Calculated properties

- surface reaction CH2CC* → CHCC* + H* on the Si-terminated IrSi(011) surface (axes b < a < c): rev-vdW-DF2 (remark: not checked against measurements) reaction energy with each species adsorbed separately 0.43 eV
- amorphous indium gallium oxide with an atomic In:Ga ratio of 1:1, O atom (bonded to 4 In at 2.16 to 2.32 Å), defect-free, melt-quenched sample 4: r²SCAN (remark: such values missed their lab check; a learned potential made the glass) nuclear quadrupole coupling constant C_Q of ¹⁷O -1.97 MHz, quadrupolar asymmetry parameter η_Q 0.61
- pristine Mo(110), surface Mo atom (bonded to 10 Mo, and to 2 C of the adsorbate; 0.1 Å above the adsorbate-free surface's top heavy atom) beside intact adsorbed 1,3-dimethylimidazol-2-ylidene, adsorbed at a surface density of 0.89 × 10¹⁴ per cm²: r²SCAN+rVV10 lower end of the Mo–Mo bond-length range 2.71 Å, upper end of the Mo–Mo bond-length range 3.20 Å, bond length between surface Mo and adsorbate C 2.37 Å
- Pt_6 cluster on the clean TiN(100) surface, most stable configuration found, no reaction with the surface: GGA-PBEsol (remark: the same calculation in r2SCAN+rVV10 missed its lab check; a larger cell may hold a lower, longer shape; the program warned about an electronic state) binding energy per atom relative to free atoms (positive = bound) 5.39 eV
- amorphous mixed oxide of indium, gallium and zinc in the atomic proportions 2:1:3, O atom (bonded to 2 In and 2 Zn at 1.98 to 2.21 Å) (the higher in coupling of 2 such), defect-free, melt-quenched sample 2: r²SCAN with semicore states (remark: such values missed their lab check; a learned potential made the glass) nuclear quadrupole coupling constant C_Q of ¹⁷O -1.47 MHz
- amorphous HfO2 at zero adsorbate coverage, reaction Hf* + WCl6(g) → [1 W in Hf's place, with 2 Cl adsorbed]* + HfCl4(g) at a top Hf atom (originally bonded to 5 O), cell area 1.19 nm²: ωB97M-V//r²SCAN+rVV10 (remark: not checked against measurements; one patch of a glass that a learned potential made) calculated reaction energy of the conversion reaction -3.90 eV
- elementary step CH2CH* + * → CH2* + CH* on Al-terminated Al3Ti(110): rev-vdW-DF2 (remark: this method missed its lab check) intrinsic activation energy of the surface step, from the adsorbed reactant 0.91 eV
- gas-phase fragmentation [TeH(NCO)]⁺ → [TeH]⁺ + NCO: ωB97M-V//ωB97X-D3(BJ) (remark: not checked against measurements) dissociation energy (T = 0 K) 2.69 eV